ordered Hf1.5Ti0.5Rh (space group P4mm), (001) biaxial strain, ε = -0.75%; DFT (r2SCAN); strain along the (001) plane normal 0.920 %
NbMoN (space group P4/nmm), (001) biaxial strain, ε = -2%; DFT (r2SCAN); strain along the (001) plane normal 1.405 %
Mo2IrRh (space group P4/mmm), (001) biaxial strain, ε = +2.4%; DFT (r2SCAN); strain along the (001) plane normal -1.756 %
Cu2Co2PtNi (space group P4/mmm), (001) biaxial strain, ε = -1%; DFT (r2SCAN); strain along the (001) plane normal 1.373 %
TmBi2O4Br (space group P4/mmm), (001) biaxial strain, ε = -0.75%; DFT (PBEsol); strain along the (001) plane normal 0.623 %